amorphous indium niobium oxide (In:Nb = 5:1 in atomic ratio) with interstitial hydrogen by HSE06 (relaxed in HSE06) (remark: a learned potential made the glass; not checked against measurements; some of its traps are shallow in r2SCAN, and may ionise in a larger cell) → standard deviation among sites of the energy of the hydroxyl form with two neighbouring trapped electrons minus that of the hydride form in the -1 charge state 0.36 eV